Simulation summary

Task: estimate the DFT-r2SCAN result for a (101) slab of orthorhombic ZnMnCrS4 (zinc manganese chromium sulfide) (space group Imma, orthorhombic) (Mn termination above Zn).
Answer: work function 2.88 eV

Task: estimate the DFT-r2SCAN result for the (101) surface of LaMn4Al8 (space group I4/mmm) (ending in half a plane of Al over LaMn2Al2).
Answer: work function 3.69 eV

Task: estimate the DFT-r2SCAN result for the (0001) surface of Mg5Rh2 (space group P63/mmc) (ending in half a plane of Mg over 3 Mg).
Answer: work function 3.41 eV

Q: What does DFT-r2SCAN give for the (0001) surface of BaCaAu2In2 (space group P-3m1) (ending in Ba over AuIn)?
A: The work function is 2.59 eV.

Q: What does DFT-r2SCAN give for the (101) surface of YPt2B2C (space group I4/mmm) (ending in half a plane of Y over Pt)?
A: The work function is 3.07 eV.

Q: What does DFT-r2SCAN give for a (010) slab of monoclinic Ca2Au2InAl3 intermetallic (space group Cm, monoclinic) (Ca2Au2InAl3 termination above Ca2Au2InAl3)?
A: The work function is 3.87 eV.

Q: What does DFT-r2SCAN give for a (01-12) slab of Chevrel-phase YMo6S8 (space group R-3, rhombohedral) (S termination above a half-occupied layer of S and Mo)?
A: The work function is 5.15 eV.

Q: What does DFT-r2SCAN give for the (0001) surface of WNiP (space group P-62m) (ending in W3P over Ni3P2)?
A: The work function is 4.85 eV.